Computed values

1. Na8O8SiTi (P1, #1): SevenNet-0 (machine-learned potential) energy of formation -2.13 eV/atom
2. ordered WSe0.5Te1.5 (Pm, #6): optB86b-vdW (remark: doubtful: it includes the strain energy of another functional's geometry) energy of formation -0.18 eV/atom
3. PdPtSi2 (Pmn21, #31): vdW-DF-cx (remark: doubtful: it includes the strain energy of another functional's geometry) energy of formation -0.60 eV/atom
4. Ca4O5S7Zr4 (P1, #1): DFT (PBEsol) (remark: doubtful: it includes the strain energy of another functional's geometry) energy of formation -2.36 eV/atom
5. CGe3Sn4 (P-43m, #215): PET-OMAD-S (machine-learned potential) energy of formation 0.33 eV/atom
6. Cd2SSe (P4/mmm): PET-OMAD-S (machine-learned potential) energy of formation -0.49 eV/atom
7. B8NbTa4Ti2V (C2/m, #12): vdW-DF-cx (remark: doubtful: it includes the strain energy of another functional's geometry) energy of formation -0.59 eV/atom
8. ordered Sb2S1.5Se1.5 (P21/m, #11): PBE+D3(BJ) energy of formation -0.32 eV/atom
9. Al3N4Y (Cmmm, #65): PET-OMat-S (machine-learned potential) energy of formation -1.17 eV/atom
10. Ga4AlSb2As3 (Cm): DFT (PBE) energy of formation -0.28 eV/atom
11. AsBi3Ni4P4 (P1, #1): PET-OMat-S (machine-learned potential) energy of formation -0.11 eV/atom
12. CsO2Sb (C2/c, #15): LAK (remark: doubtful: it includes the strain energy of another functional's geometry) energy of formation -1.75 eV/atom
13. Al8Co2NiPt (P422, #89): DFT (LDA) (remark: doubtful: it includes the strain energy of another functional's geometry) energy of formation -0.52 eV/atom
14. CoNi4Pt2RuSi8 (Cm, #8): DFT (r2SCAN) energy of formation -0.54 eV/atom
15. ZrTaNbN3 (Cm): DFT (PBE) energy of formation -1.29 eV/atom
16. KO3RbSn2 (R-3m, #166): DFT (LDA) energy of formation -1.65 eV/atom
17. GeSb2Te4 (R3m, #160), 2D form, 1L: rev-vdW-DF2 energy of formation -0.06 eV/atom
18. Cd2P3I (C2/c): r2SCAN+rVV10 (remark: doubtful: it includes the strain energy of another functional's geometry) energy of formation -0.38 eV/atom
19. BiCuSeTe (Pmc21, #26): PW91 (remark: doubtful: it includes the strain energy of another functional's geometry) energy of formation -0.16 eV/atom
20. ordered Ge0.25Si0.75O2 (P2/m, #10): DFT (PBEsol) energy of formation -2.51 eV/atom
21. AlInO3 (Cm, #8): rSCAN (remark: doubtful: it includes the strain energy of another functional's geometry) energy of formation -2.47 eV/atom
22. GeNiTiV (Pmn21, #31): optB88-vdW energy of formation -0.30 eV/atom
23. CoNiSi2Ti2 (Pmn21, #31): DFT (PBE) energy of formation -0.81 eV/atom
24. TaVP2 (Imm2): PET-OMat-S (machine-learned potential) energy of formation -0.83 eV/atom